DFT results

formula	space group	system	functional	remark	result
Co2 Mn1 Pt5	#42	-	MACE-MPA-0 (machine-learned potential)	-	bulk modulus K 212 GPa
Pd2 Ta1 Zn1	-	thin (110)-oriented layer, t ≈ 8 Å, outermost Pd atoms replaced with Co	HSE06	doubtful	vacuum work function 4.3 eV
Ca1 La4 Se5	#87	neutral Ca self-interstitial (Ca(i)), 30-site supercell, all Δμ = 0 relative to the elemental phases	PBEsol	-	defect formation energy 3.7 eV
F6 Mg2 Pb1	#162	-	PBEsol	without LO-TO splitting	highest phonon wavenumber at q = 0 (without LO–TO splitting) 454 cm-1
Au1 Ca2 Pd1	-	thin (110)-oriented layer, t ≈ 10 Å, outermost Ca atoms replaced with Sc	optB88-vdW	-	vacuum work function 3.7 eV
In1 Ni3	#194	Bi replacing Ni (Bi(Ni)), 1/18 substitution	r2SCAN	doubtful: the average over energy may be far from the value at the Fermi level itself, and can even change the other way	electronic density of states near the Fermi level (within about 0.4 eV) 0.891 states/eV per atom
chalcopyrite-type ZnSiP2	-	Mg replacing Si (Mg(Si)), 1/10 substitution	HSE06	doubtful: it includes the strain energy of another functional's geometry	substitution energy 2.4 eV
Ag1 Cl6 Co1 Rb2	#164	(10-10) surface, 17.8 Å thick	HSE06	-	electron affinity (EA) 3.4 eV
corundum-type Ti2O3	-	Mn replacing Ti (Mn(Ti)), 1/16 substitution	HSE06	doubtful: the run may have ended in a false, metastable or unconverged electronic or spin state	net spin magnetic moment per cell 5 Bohr magnetons
Cd4 S1 Te4 Zn1	#160	-	HSE06	-	a 4.483 Å; unit-cell parameter c 55.11 Å; ρ 5.492 g/cm^3; mean nearest-neighbour (NN) spacing 2.699 Å; minimum distance between any two atoms 2.543 Å
ordered W1.5Mo1.5Al	#155	neutral missing Mo atom (v(Mo)), 32-atom simulation cell	rSCAN	-	electronic density of states near the Fermi level (within about 0.4 eV) 0.476 states/eV per atom
Co7 Fe8 Ni1	#69	Ir replacing Co (Ir(Co)) (site 1 of 4), 1/14 substitution	r2SCAN+rVV10	-	electronic density of states near the Fermi level (within about 0.4 eV) 0.598 states/eV per atom; electron spin polarization in an energy window around E_F -55.10 %; net spin magnetic moment per cell 74.93 Bohr magnetons; maximum atom-resolved spin moment 3.135 Bohr magnetons
Ba6 Ni5 O15	#155	Fe replacing Ni (Fe(Ni)) (site 3 of 3), 1/5 substitution	BLYP	-	calculated HOMO-LUMO gap 0.000 eV
δ′-SrSiO3	P21/c	-	DSH	-	calculated widest gap in the density of states around E_F 8.652 eV; calculated HOMO-LUMO gap 8.652 eV
Ge3 S1 Se1 Te1	#8	(010) surface, 5.9 Å thick	HSEsol	-	calculated smallest direct gap 1.115 eV
Se8 Ta3 W1	#8	-	r2SCAN	-	calculated E_gap 0.0 eV